Calculated properties

Crystal, System, Method, Remark, Enthalpy of mixing from the two-dimensional end members GeC and SnC of the same structure type [meV per atom]
SnGeC2, 2D sheet, PBE, doubtful: the cell and its end members may not have kept one structure, 51.68